First-principles data

Q: What does rev-vdW-DF2 give for a 4-atom aluminum cluster supported on β-Si3N4(10-10) bearing 4.5 NH2 and 4.5 NH per square nanometre (lowest-lying isomer found, unreacted with the support) (remark: the same calculation in r2SCAN+rVV10 missed its lab check; may include a change of the surface itself; an atom lies within the surface)?
A: The E_detach (one atom to an isolated adatom) is 1.59 eV.

Q: What does rev-vdW-DF2 give for a cluster of 4 Ti atoms on a WS2 monolayer (lowest-lying isomer found, unreacted with the support) (remark: the same calculation in r2SCAN+rVV10 missed its lab check; the intact adatom is only metastable; rests on an intact structure that is metastable against reacting with the surface)?
A: The E_detach (one atom to an isolated adatom) is 1.13 eV.

Task: estimate the r2SCAN+rVV10 result for a 3-atom Mn cluster on bare GaAs(110) (lowest form found, unreacted with the surface) (remark: this method missed its lab check; an atom lies within the surface; may include a change of the surface itself; includes a change of depth between the clusters; rests on an intact structure that is metastable against reacting with the surface).
Answer: E_detach (one atom to an isolated adatom) 0.34 eV

Task: estimate the r2SCAN+rVV10 result for tungsten cluster (n = 3) on a bare alpha-phase MoO3(010) substrate (lowest-lying isomer found, unreacted with the support) (remark: this method missed its lab check; an atom lies within the surface; may include a change of the surface itself; includes a change of depth between the clusters; rests on an intact structure that is metastable against reacting with the surface).
Answer: E_detach (one atom to an isolated adatom) -0.47 eV

Task: estimate the RPBE result for a supported Mg_6 cluster on bare ZrN(100) (lowest-lying isomer found, unreacted with the support) (remark: the same calculation in r2SCAN+rVV10 missed its lab check; a larger cell may hold a lower, longer shape; the program warned about an electronic state).
Answer: E_detach (one atom to an isolated adatom) 0.98 eV